{"formula": "HfO2", "sg": "No. 137", "case": "Mg replacing Hf (Mg_Hf)", "xc": "DD-RSH-CAM", "ε(2+/0) − Ev [eV]": 1.68, "Ec − ε(2+/0) [eV]": 5.64, "ε(0/2−) − Ev [eV]": 2.27, "Ec − ε(0/2−) [eV]": 5.05}